Calculated properties

* ZrNbGa in P6₃/mmc, no. 194: r²SCAN net magnetic moment μ 0.0 μB per atom
* SrCu₄Ag in Cmmm, no. 65: r²SCAN net magnetic moment μ 0.0 μB per atom
* YIrGa₂ in Cmcm, no. 63: r²SCAN net magnetic moment μ 0.0 μB per atom
* YTiNbO₆ in Cm, no. 8: r²SCAN net magnetic moment μ 0.0 μB per atom
* LiMgP in P4/nmm, no. 129: r²SCAN net magnetic moment μ 0.0 μB per atom
* CsCu2S2 in I4/mmm: r²SCAN+rVV10 net magnetic moment μ 0.0 μB per atom
* Rb₂TlI₃ in P3̄m1, no. 164: r²SCAN net magnetic moment μ 0.0 μB per atom
* Be₄BN in I4₁/amd, no. 141: r²SCAN net magnetic moment μ 0.0 μB per atom
* Li₂TiTe₃ in C2/m, no. 12: r²SCAN net magnetic moment μ 0.0 μB per atom
* BaSrTi₂O₆ in Amm2, no. 38: r²SCAN+rVV10 net magnetic moment μ 0.0 μB per atom
* Sb2O2ClF in Cm: HSE06+D3 net magnetic moment μ 0.0 μB per atom
* LiBe₃AlS₅ in C222₁, no. 20: r²SCAN net magnetic moment μ 0.0 μB per atom